First-principles data

Within r2SCAN+rVV10, the band of the O-H stretch of OH bonded to Si (one mode per cell) at the reacting site before the step O-SiMe3* + ZnEt2 → O-ZnEt* + SiMe3Et (earlier: SiMe3(NMe2) binds at O-H and loses NMe2 as HNMe2) on α-cristobalite SiO₂(101) surface with 4.9 single silanol groups per nm² (1.6 nm² cell) (remark: such values missed their lab check in r2SCAN+rVV10) is found to have a harmonic wavenumber of 3783 cm-1, an anharmonic wavenumber (Morse estimate) of 3594 cm-1 and a harmonic wavenumber with D in place of H of 2755 cm-1.

An O atom (bonded to 3 In at 2.06 to 2.12 Å) (the lower in coupling of 2 such) in amorphous phase of In-Ga-Zn-O with 10:1:1 cation stoichiometry (defect-free, quenched sample 6) was studied in HSE06 on r2SCAN geometries (remark: such values missed their lab check; a learned potential made the glass), where its quadrupole coupling C_Q of ¹⁷O equals 4.73 MHz.

A free-standing 0.45 nm thick (10-11) film of Ti (P63/mmc) (4 atomic layers, both faces Ti-terminated and cut 0.37 Å above the next layer, 300 K, current along [1-210]) was studied in RPBE on rescaled r2SCAN geometries (remark: not checked against measurements; very sensitive to the Fermi level), where its ballistic conductance per width equals 0.510 G₀/nm, its ballistic conductance per cross-sectional area equals 0.0877 ×10¹⁵ S/m², its ratio to the bulk's ballistic conductance per area equals 0.141, its ratio to the bulk's conductivity (at the same constant relaxation time) equals 0.0911 and its share of the ballistic conductance in the better-conducting spin channel equals 50 %.

F on O's site next to F on O's site in alpha-quartz GeO2 (P3121) (charge +1, spin 1/2, about C1 symmetry, nucleus: Ge with 4 O at 1.73 to 1.74 Å, 3.39 Å from the atom with the most spin) was studied in PBEsol on HSE06 geometries (remark: this charge is never the stable one; the isotropic part lacks core polarization), where its isotropic ⁷³Ge hyperfine coupling a equals -37.5 MHz and its axial ⁷³Ge hyperfine coupling b (A∥ = a + 2b) equals -1.57 MHz.

Within HSE06 on r2SCAN geometries, 1.56 at.% Cd-substituted Ge (Fd-3m, impurity density 6.8×10²⁰ cm⁻³) (periodic array of neutral dopants, at the undoped r2SCAN lattice, no spin-orbit coupling, conduction band edge taken at L) (remark: not checked against measurements; the band edge that is followed isn't the host's outermost in this method) is found to have a calculated band gap of the undoped host of 0.734 eV.

the reaction MoH2Cp2(g) + 5 O2(g) → Mo(s) + 10 CO(g) + 6 H2(g) was studied in ωB97M(2) with measured sublimation enthalpies (remark: the same calculation in ωB97M-V missed its lab check), where its reaction enthalpy at 298 K equals -13.54 eV.

Within HSE06 + transition-state theory with r2SCAN prefactors, interstitial hydrogen in amorphous indium hafnium zinc oxide (In:Hf:Zn = 3:1:2) (145-atom sample no. 1) (remark: a learned potential made the glass; the activation energy is too high, to judge by measurements on In-Ga-Zn oxides) is found to have an activation energy of the defect's diffusivity (charge +1, 100 to 400 °C) of 1.11 eV and a log10 of the diffusivity's Arrhenius prefactor in cm²/s (charge +1, 100 to 400 °C) of -1.9.

N on O's site next to Nb on Hf's site in monoclinic HfO2 (P21/c) (charge 0, on the O site with 4 Hf at 2.14 to 2.25 Å) was studied in DFT (r2SCAN) (remark: such values missed their lab check), where its initial-state O 1s binding-energy shift from the perfect crystal (mean over 2 atoms 2.2 Å from the defect's centre, the lower in value of 2 sorts there) equals 0.07 eV, its initial-state O 1s binding-energy shift from the perfect crystal (one atom 2.2 Å from the defect's centre, the higher in value of 2 sorts there) equals 0.34 eV, its initial-state O 1s binding-energy shift from the perfect crystal (one atom 2.6 Å from the defect's centre) equals 0.43 eV, its initial-state O 1s binding-energy shift from the perfect crystal (one atom 2.7 Å from the defect's centre) equals 0.21 eV, its initial-state O 1s binding-energy shift from the perfect crystal (one atom 3.1 Å from the defect's centre) equals 0.02 eV and its initial-state O 1s binding-energy shift from the perfect crystal (one atom 3.2 Å from the defect's centre) equals -0.01 eV.

Within DFT (r2SCAN), a molybdenum substitutional on cadmium (MoCd) in sphalerite-type CdTe (net spin 3 μB at charge +1 and 4 μB at charge 0) (remark: from an extrapolated curve; such barriers missed their lab check, and real ones can be far lower) is found to have a classical capture barrier from the configuration-coordinate curves (electron capture at charge +1) of 0.01 eV and a classical capture barrier from the configuration-coordinate curves (hole capture at charge 0) of 0.26 eV.

An O atom (in C4H13AlNO; bonded to H and Al; accepting an H bond from O) of the adsorbed product of the step O-AlH2(NEtMe2)* + H2O → O-AlH(OH)(NEtMe2)* + H2 (earlier: AlH3(NEtMe2) binds at O-H and loses H as H2) on hydroxylated α-Al₂O₃ (0001) facet with bridge-bonded OH at a surface concentration of 15.3/nm² (coverage 0.73 per nm²) was studied in r2SCAN ΔSCF on r2SCAN+rVV10 geometries (remark: its lab check passed, but had no case like this; the product may have lower forms), where its core-level O 1s binding energy (from the vacuum level of the adsorbate-free surface, calibrated to one measured line) equals 534.86 eV, its core-level O 1s binding-energy shift (relative to the substrate's own line) equals 0.62 eV, its initial-state part of the O 1s shift (relative to the substrate's own line) equals -0.18 eV and its final-state (screening) part of the O 1s shift (relative to the substrate's own line) equals 0.80 eV.

Within DD-PBE0 on HSE06 geometries, gold on a lattice site (AuC) in diamond (C) (charge -1, spin 1, about C3v symmetry, nucleus: C with 4 C at 1.52 to 1.55 Å, 3.94 Å from the atom with the most spin, mean of 6 alike) is found to have an isotropic ¹³C hyperfine coupling a of 18.1 MHz, an axial ¹³C hyperfine coupling b (A∥ = a + 2b) of 1.80 MHz and a net spin on the atom (in its Voronoi cell) of 0.030 electrons.

Antisite disorder in Ni3Si (Pm-3m) (long-range order parameter 0.74, where 1 is ordered and 0 random, begun with parallel moments) was studied in DFT-PBEsol, where its root-mean-square displacement of the atoms from their lattice sites equals 0.11 Å and its largest principal strain against the perfect crystal at equal volume (in any cell, uncertain by up to 2 points) equals 0.8 %.

A Zn atom (bonded to 4 O at 1.92 to 2.04 Å) in a-InGaZnO₄ model prepared by cooling at 3 K/ps (defect-free, quenched sample 6) was studied in HSE06 on r2SCAN geometries (remark: such values missed their lab check; a learned potential made the glass), where its quadrupole coupling C_Q of ⁶⁷Zn equals 17.3 MHz.

gaseous SiMe3(NCO) (name: (isocyanato)trimethylsilane) was studied in G0W0@ωB97X-D3(BJ)//ωB97X-D3(BJ) (remark: not checked against measurements), where its binding energy of occupied level 11 (counted from the highest, with levels of like energy grouped) equals 22.4 eV, its binding energy of occupied level 12 (counted from the highest, with levels of like energy grouped) equals 23.5 eV, its binding energy of occupied level 13 (counted from the highest, with levels of like energy grouped) equals 28.7 eV and its binding energy of occupied level 14 (counted from the highest, with levels of like energy grouped) equals 32.9 eV.

An O atom (bonded to 2 Ga and 1 Zn; 3.21 Å from the defect) at an O vacancy with one H 3.7 Å away (charge -1; as H on metal; the missing O was bonded to 1 Ga and 3 Zn; the metals nearest to the vacant site are Ga at 1.3 Å, Ga at 1.7 Å, Zn at 2.3 Å, Zn at 3.3 Å and Zn at 3.4 Å) in amorphous phase of In-Ga-Zn-O with 1:3:6 cation stoichiometry was studied in DFT (r2SCAN) (remark: such values missed their lab check; a learned potential made the glass; metals trap two of the electrons, and in HSE06 such forms are almost never as stable as charge +1), where its quadrupole coupling C_Q of ¹⁷O equals 4.40 MHz and its field-gradient asymmetry η equals 0.78.

The lithium-arsenic pair (LiGa–AsN) in wurtzite GaN (P6₃mc) (charge -2) was studied in DFT (r2SCAN), where its Bader charge of N (mean over 3 atoms 2.4 Å from the defect's centre) equals -1.65 e, its Bader charge of Ga (one atom 2.9 Å from the defect's centre) equals 1.34 e, its Bader charge of Ga (mean over 2 atoms 3.0 Å from the defect's centre) equals 1.34 e, its Bader charge of Ga (mean over 4 atoms 3.2 Å from the defect's centre) equals 1.61 e, its Bader charge of Ga (mean over 3 atoms 3.6 Å from the defect's centre) equals 1.60 e and its Bader charge of N (one atom 3.7 Å from the defect's centre) equals -1.63 e.

Within DFT (r2SCAN), an extra carbon atom in an interstitial position near the SiO₂/SiC(11̄00) boundary (4H polytype) (5.1 Å into the amorphous SiO2 from interface 2, bonded to 1 O + 1 Si at charge +2, bonded to 1 O + 2 Si at charge -2) (remark: one site in one model; a metastable level in HSE06; includes a wider rearrangement of the stack; the same calculation in HSE06 missed its lab check) is found to have a transition level above valence band of 4H-SiC (+1/0) of 0.72 eV.

Within DD-PBE0 on HSE06 geometries, a copper substitutional on gallium (CuGa) in cubic GaP (charge 0, spin 1, about C3v symmetry, nucleus: P with 4 Ga at 2.36 to 2.38 Å, 5.92 Å from the atom with the most spin, mean of 6 alike) (remark: sensitive to the k-mesh) is found to have a net spin on the atom (in its Voronoi cell) of 0.039 electrons.

Within r2SCAN+rVV10, a wurtzite Al₀.₆₇Sc₀.₃₃N(0001) capacitor with short-circuited Pt(111) electrodes (8 cation planes thick, ordered alloy with zigzag chains of the rarer cation, fcc Pt strained to fit the film, abrupt single-domain model, polarized from bottom to top, with one N vacancy in the layer of cation plane 7 from the bottom, one per 55 Å², neutral cell) (remark: not checked against measurements) is found to have a vacancy formation energy (relative to N2 at 0 K, uncorrected) of 3.79 eV, a number of electrons that the defect gives the bottom electrode's own atoms (Bader) of 0.07 and a number of electrons that the defect gives the top electrode's own atoms (Bader) of 0.34.

As on La's site in rhombohedral LaAlO3 (R-3c) was studied in hybrid DFT (HSE06) (remark: r2SCAN misplaces the host's 4f levels; the host's gap may be too narrow), where its transition level above valence band (+2/0) equals 0.97 eV, its transition level below conduction band (+2/0) equals 4.50 eV, its transition level above valence band (0/-1) equals 4.07 eV, its transition level below conduction band (0/-1) equals 1.41 eV, its transition level above valence band (-1/-2) equals 4.56 eV and its transition level below conduction band (-1/-2) equals 0.92 eV.

Within DFT (r2SCAN), an In atom (with a share of the trapped electrons; neighbours O at 2.07, 2.19 and 2.20 Å; nearest metal Ga at 2.54 Å; 2.72 Å from the defect) at interstitial H (charge -1; as a hydroxyl; nearest metals Ga at 2.4 Å, Ga at 2.7 Å, Ga at 2.7 Å, In at 2.7 Å and In at 2.8 Å) in amorphous phase of In-Ga-Zn-O with 1:3:2 cation stoichiometry (remark: a learned potential made the glass; metals trap two of the electrons, and in HSE06 such forms are almost never as stable as charge +1) is found to have a gain of s electrons in the atom's sphere (relative to the same atom without the defect) of 0.14.

Within DD-RSH-CAM, Pt on Si's site in Si2CN4 (Aea2) is found to have a distance from the Pt atom to its nearest neighbour, N (charge -1) of 2.00 Å, a displacement of the Pt atom from the lattice site (charge -1) of 0.48 Å, a distance from the Pt atom to its nearest neighbour, N (charge -2) of 2.07 Å, a displacement of the Pt atom from the lattice site (charge -2) of 0.59 Å, a distance from the Pt atom to its nearest neighbour, N (charge -3) of 2.06 Å and a displacement of the Pt atom from the lattice site (charge -3) of 0.78 Å.

SiCl₄ on the Si-terminated (110) surface of Mo₃Si precovered with 7.4 Br/nm² (1.35 nm² cell) was studied in r2SCAN+rVV10//rev-vdW-DF2 (remark: the same calculation in rev-vdW-DF2 missed its lab check on clean surfaces), where its adsorption energy (negative if bound) equals -0.38 eV and its change in adsorption energy from the clean surface (positive if weaker) equals 0.10 eV.

Within hybrid DFT (HSE06), As on Ga's site next to Te on As's site in zinc-blende GaAs (F-43m) (in its lowest form at each charge) is found to have a lowest principal value of the elastic dipole (positive if it expands the crystal) (charge 0) of 8.0 eV, a middle principal value of the elastic dipole (positive if it expands the crystal) (charge 0) of 8.0 eV and a highest principal value of the elastic dipole (positive if it expands the crystal) (charge 0) of 8.6 eV.

gaseous Zr(SiCl3)F3 was studied in ωB97X-D3(BJ), where its dipole moment equals 0.80 D.

P on Si's site next to vanadium (V, which isn't a vacancy) on Si's site in 4H-SiC (P63mc) (4H polytype, charge 0, spin 1, on the quasi-cubic site of Si and the quasi-cubic site of Si, about C1 symmetry, nucleus: Si with 4 C at 1.84 to 1.90 Å, 3.09 Å from the atom with the most spin) was studied in hybrid DFT (HSE06) (remark: the isotropic part lacks core polarization), where its isotropic ²⁹Si hyperfine coupling a equals -17.5 MHz and its axial ²⁹Si hyperfine coupling b (A∥ = a + 2b) equals -0.87 MHz.

Within BEEF-vdW on rev-vdW-DF2 geometries, an ordered monolayer of the thiol C11H24OS (R-SH → RS* + ½ H2, R = 11-hydroxyundecyl) on unmodified platinum (111) (5 molecules per nm², 1 per cell) (remark: not checked against measurements) is found to have a reaction energy per molecule (from the uncoated surface and the gas, negative if favourable) of -1.62 eV and a work function of the uncoated surface of 5.92 eV.

A surface Ru atom (bonded to 9 Ru, and to Br of the adsorbate; 1.2 Å below the adsorbate-free surface's top heavy atom; one of 3 alike) beside intact adsorbed SiBr4 on 0.25 ML O(hcp)/Ru(0001)-(2×2) (coverage 0.99 per nm²) was studied in r2SCAN ΔSCF on r2SCAN+rVV10 geometries (remark: its lab check passed, but had no case like this; at best metastable, as a reacted form is lower), where its core-level Ru 3d5/2 binding energy (from the Fermi level, calibrated to one measured line) equals 279.59 eV, its core-level Ru 3d5/2 binding-energy shift (relative to the substrate's own line) equals -0.40 eV, its initial-state part of the Ru 3d5/2 shift (relative to the substrate's own line) equals -0.36 eV and its final-state (screening) part of the Ru 3d5/2 shift (relative to the substrate's own line) equals -0.04 eV.

BaTiO3 (P4mm) (tetragonal perovskite structure, in tension along [111], other stresses relaxed) was studied in DFT (r2SCAN) (remark: in r2SCAN the structure is unstable, or nearly so, even before it's strained; the structure may change to another form before the highest stress), where its shortest Ti-O distance (among the unstrained crystal's neighbours, at the highest stress) equals 1.8 Å, its longest Ti-O distance (among the unstrained crystal's neighbours, at the highest stress) equals 2.57 Å, its shortest Ba-O distance (among the unstrained crystal's neighbours, at the highest stress) equals 2.78 Å and its longest Ba-O distance (among the unstrained crystal's neighbours, at the highest stress) equals 3.55 Å.

Within LC-ωPBE-D3(BJ)/SMD//B3LYP-D4, the Si-O bond-breaking step in wet etching of a silylated oxide or low-k film by aqueous HF₂⁻ (cluster model Si(C₂H₅)(CH₃)₂-OSiH₃) (3 further explicit waters, etchant at 1 mol/L, associative path) (remark: this method missed its lab check; the change with temperature is unreliable) is found to have a log10 of the Eyring rate per bond in s⁻¹ (80 °C, 1 mol/L of etchant) of -2.8.

subsurface interstitial N under the stepped Rh(211) surface (the most weakly bound atom of an adsorbed layer of 5.6 N atoms/nm² (4 per cell), with the others left on the surface, most stable site 2.15 to 4.3 Å deep) was studied in rev-vdW-DF2 (remark: this method missed its lab check on pure metals; reference state: metastable, as a structure with two adatoms bonded lies lower), where its energy relative to N on the surface equals 1.64 eV.

An O atom (bonded to 3 Ga; 3.35 Å from the defect) at interstitial H (charge +1; as a hydroxyl; nearest metals Ga at 2.3 Å, Ga at 2.5 Å, In at 2.8 Å, Ga at 2.8 Å and In at 3.3 Å) in amorphous oxide of In and Ga in the atomic ratio 1:5 was studied in HSE06 on r2SCAN geometries (remark: such values missed their lab check; a learned potential made the glass; includes a lasting rearrangement of the glass), where its quadrupole coupling C_Q of ¹⁷O equals 3.54 MHz.